Relaxed structures from a DFT study of the reaction Ir(MeCp)(cod)* → Ir(cyclo[CCH2CH2CHCHCH2CH2CH])(MeCp)* + H* on Ir(111) precovered with 3.7 NH per nm²

They can include metastable forms and reference structures, such as a clean host or a free molecule. Learned potentials proposed many of the starting structures, and made any amorphous part.

A slab (H6Ir150N6), relaxed in rev-vdW-DF2 with the first 100 atoms held:
162
Lattice="13.643 0 0 -6.8215 11.8152 0 0 0 32.5" pbc="T T F"
Ir 1.364 0.788 6
Ir 4.093 0.788 6
Ir 6.821 0.788 6
Ir 9.55 0.788 6
Ir 12.279 0.788 6
Ir 0 3.151 6
Ir 2.729 3.151 6
Ir 5.457 3.151 6
Ir 8.186 3.151 6
Ir 10.914 3.151 6
Ir -1.364 5.514 6
Ir 1.364 5.514 6
Ir 4.093 5.514 6
Ir 6.822 5.514 6
Ir 9.55 5.514 6
Ir -2.729 7.877 6
Ir 0 7.877 6
Ir 2.729 7.877 6
Ir 5.457 7.877 6
Ir 8.186 7.877 6
Ir -4.093 10.24 6
Ir -1.364 10.24 6
Ir 1.364 10.24 6
Ir 4.093 10.24 6
Ir 6.822 10.24 6
Ir 0 0 8.228
Ir 2.729 0 8.228
Ir 5.457 0 8.228
Ir 8.186 0 8.228
Ir 10.914 0 8.228
Ir -1.364 2.363 8.228
Ir 1.364 2.363 8.228
Ir 4.093 2.363 8.228
Ir 6.822 2.363 8.228
Ir 9.55 2.363 8.228
Ir -2.729 4.726 8.228
Ir 0 4.726 8.228
Ir 2.729 4.726 8.228
Ir 5.457 4.726 8.228
Ir 8.186 4.726 8.228
Ir -4.093 7.089 8.228
Ir -1.364 7.089 8.228
Ir 1.364 7.089 8.228
Ir 4.093 7.089 8.228
Ir 6.821 7.089 8.228
Ir -5.457 9.452 8.228
Ir -2.729 9.452 8.228
Ir 0 9.452 8.228
Ir 2.729 9.452 8.228
Ir 5.457 9.452 8.228
Ir 0 1.575 10.456
Ir 2.729 1.575 10.456
Ir 5.457 1.575 10.456
Ir 8.186 1.575 10.456
Ir 10.914 1.575 10.456
Ir -1.364 3.938 10.456
Ir 1.364 3.938 10.456
Ir 4.093 3.938 10.456
Ir 6.822 3.938 10.456
Ir 9.55 3.938 10.456
Ir -2.729 6.301 10.456
Ir 0 6.301 10.456
Ir 2.729 6.301 10.456
Ir 5.457 6.301 10.456
Ir 8.186 6.301 10.456
Ir -4.093 8.665 10.456
Ir -1.364 8.665 10.456
Ir 1.364 8.665 10.456
Ir 4.093 8.665 10.456
Ir 6.821 8.665 10.456
Ir -5.457 11.027 10.456
Ir -2.729 11.027 10.456
Ir 0 11.027 10.456
Ir 2.729 11.027 10.456
Ir 5.457 11.027 10.456
Ir 1.364 0.788 12.684
Ir 4.093 0.788 12.684
Ir 6.821 0.788 12.684
Ir 9.55 0.788 12.684
Ir 12.279 0.788 12.684
Ir 0 3.151 12.684
Ir 2.729 3.151 12.684
Ir 5.457 3.151 12.684
Ir 8.186 3.151 12.684
Ir 10.914 3.151 12.684
Ir -1.364 5.514 12.684
Ir 1.364 5.514 12.684
Ir 4.093 5.514 12.684
Ir 6.822 5.514 12.684
Ir 9.55 5.514 12.684
Ir -2.729 7.877 12.684
Ir 0 7.877 12.684
Ir 2.729 7.877 12.684
Ir 5.457 7.877 12.684
Ir 8.186 7.877 12.684
Ir -4.093 10.24 12.684
Ir -1.364 10.24 12.684
Ir 1.364 10.24 12.684
Ir 4.093 10.24 12.684
Ir 6.822 10.24 12.684
Ir -0.003 0.008 14.914
Ir 2.733 0.008 14.92
Ir 5.457 0.003 14.86
Ir 8.187 0.003 14.912
Ir 10.912 0 14.869
Ir 1.365 2.366 14.85
Ir 4.094 2.363 14.933
Ir 6.813 2.36 14.91
Ir 9.554 2.364 14.905
Ir 12.281 2.354 14.918
Ir 0.009 4.73 14.921
Ir 2.729 4.724 14.931
Ir 5.457 4.726 14.854
Ir 8.183 4.724 14.908
Ir 10.912 4.726 14.886
Ir -1.36 7.081 14.905
Ir 1.365 7.087 14.865
Ir 4.091 7.082 14.913
Ir 6.825 7.073 14.909
Ir 9.551 7.083 14.892
Ir 8.184 9.449 14.884
Ir -2.72 9.461 14.898
Ir 0.002 9.451 14.911
Ir 2.732 9.45 14.907
Ir 5.453 9.456 14.897
Ir -0.005 1.571 17.147
Ir 2.728 1.574 17.148
Ir 5.453 1.562 17.134
Ir 8.191 1.628 17.064
Ir 10.919 1.631 17.147
Ir -1.364 3.937 17.078
Ir 1.365 3.938 17.142
Ir 4.098 3.952 17.133
Ir 2.725 6.303 17.142
Ir -1.409 8.638 17.06
Ir 4.131 8.65 17.068
Ir -4.092 8.71 17.077
Ir 6.822 8.659 17.074
Ir -5.464 10.981 17.075
Ir 6.832 3.902 17.167
Ir 9.547 3.909 17.17
Ir -2.698 6.328 17.171
Ir -0.054 6.278 17.151
Ir 8.195 6.348 17.162
Ir 5.466 6.354 17.157
Ir 1.361 8.725 17.174
Ir -2.777 11.003 17.165
Ir 0.047 10.997 17.18
Ir 2.683 11 17.172
Ir 5.513 11 17.166
N 10.918 0.003 18.346
N 1.36 2.358 18.405
N 5.474 4.75 18.382
N 9.561 5.522 18.394
N 1.336 7.103 18.365
N -1.364 11.787 18.375
H 10.928 0.011 19.37
H 1.361 2.353 19.429
H 5.476 4.761 19.406
H 9.567 5.518 19.417
H 1.33 7.099 19.389
H -1.373 11.789 19.399
